Task: estimate the r2SCAN+rVV10 result for the reaction Zn-O + H2 → Zn-H + H-O of one molecule with one Zn-O bond in Zn2SiO4 in the amorphous state (at one 3.36 Å bond picked for a low transition state, with the attacked Zn bonded to 3 O, and the leaving O to 1 Si and 2 Zn at angles of 65°, 113° and 139° to the bond, in the product) (remark: a learned potential made the glass; other bonds change too; reducing the cations instead may be far more favourable; the attacked bond doesn't fully break).
Answer: separation between the Zn under attack and the departing O 2.96 Å, distance of the molecule's attacking hydrogen atom from the attacked zinc atom 1.70 Å, distance between the attacking H of the molecule and the transferred H 2.46 Å and O···H distance (leaving atom to transferred atom) 1.03 Å